DFT (PBE) predicts that Ba2YZn4O8 in Cmmm (cell parameters taken from Ba2YCu4O8) (remark: doubtful: the average over energy may be far from the value at the Fermi level itself, and can even change the other way) has a density of states N(E) averaged over approximately EF ± 0.4 eV of 0.202 states/eV per atom.